compound & case & theory & remark & result \\
\hline
otherwise H-covered Si(001)-2×1 with rebonded SB steps & reaction PH2* + H* → PH* + H2(g) (elimination from an adsorbed fragment; the group's H leaves with the other site's H) at two neighbouring rebonded atoms at a step's foot (Si-PH2 and Si-H), 4.73 nm² cell & transition-state theory on HSE06-D3(BJ)//r2SCAN+rVV10 & not checked against measurements; the saddle may be that of another motion & log k (base 10, s⁻¹), 400 °C -2.4; log k (base 10, s⁻¹), 600 °C 1.7; log k (base 10, s⁻¹), 800 °C 4.3; log k (base 10, s⁻¹), 1000 °C 6.1 \\
otherwise clean Si$_{0.5}$Ge$_{0.5}$(001)-(2×1) coherently strained to Si (−2.0% strain) & reaction SiCl2* → SiCl* + Cl* (decomposition of an adsorbed fragment; the group's Cl moves to a surface Si atom that is two bonds from its site) bridging the two atoms of one dimer (Si and Si), 2.36 nm² surface cell & transition-state theory on r2SCAN+rVV10 & this method missed its lab check on barriers; one random arrangement of the alloy & log k (base 10, s⁻¹), 400 °C 8.5; log k (base 10, s⁻¹), 600 °C 9.4; log k (base 10, s⁻¹), 800 °C 10.0; log k (base 10, s⁻¹), 1000 °C 10.4 \\
a-SiO$_2$ surface, F surface density 4.1 nm⁻² & etch step (*O)2SiF2 + Cl(g) → (*O)SiClF2 + *O• (Cl• breaking the Si-O back bond, from the Si side; once the site has reacted with 1 HF), Si site, starting bonds (Å): F 1.56, F 1.57, O 1.60, O 1.60, cell 1.45 nm² & transition-state theory on ωB97M-V//r2SCAN+rVV10 with a CCSD(T) cluster correction & this method missed its lab check on barriers; one patch of a glass that a learned potential made; one site of one small amorphous model; semilocal DFT tends to lower or remove radicals' barriers; the surface is metastable, as it has a lower form & base-10 logarithm of the forward rate constant in s⁻¹ at 25 °C, with the adsorbed state as the initial state -15.9; base-10 logarithm of the forward rate constant in s⁻¹ at 250 °C, with the adsorbed state as the initial state -3.9 \\